Task: estimate the HSE03 result for a two-dimensional structure of stannous chloride (on the lattice of PbCl2).
Answer: E_vac − E_CBM 4.17 eV

Task: estimate the PBEsol result for Sr2TiN2Br2 [I4/mmm] (at 15 GPa).
Answer: volumetric strain -16.52 %

Q: What does LDA give for Mg6CdZnSe8 [Cmmm] (+1% biaxial strain in the (100) plane, other dimensions held)?
A: The strain energy Es is 1.924 meV/atom and the average in-plane stress (tensile positive) is 1.651 GPa.

Q: What does PBE give for In [P63/mmc] (remark: doubtful)?
A: The electronic density of states near the Fermi level (within about 0.2 eV) is 0.488 states/eV per atom and the mean carrier speed at the Fermi energy is 11.12 10⁵ m/s.

Task: estimate the rVV10 result for ZrSnSe4 [P-3m1] (remark: without LO-TO splitting).
Answer: top zone-centre optical mode 240 cm-1

Q: What does PET-OMAD-S (machine-learned potential) give for ordered Sn0.25Ge0.75S [C2/m]?
A: The K0 is 60 GPa.

Task: estimate the PBEsol+U result for Ba2TiMnO6 [Fm-3m] (remark: not the ground state; doubtful).
Answer: me* 0.28 m_0

Task: estimate the PBE+U result for CsNa2Fe2F7 [I4/mmm].
Answer: largest local spin magnetic moment μ_spin 3.760 μ_B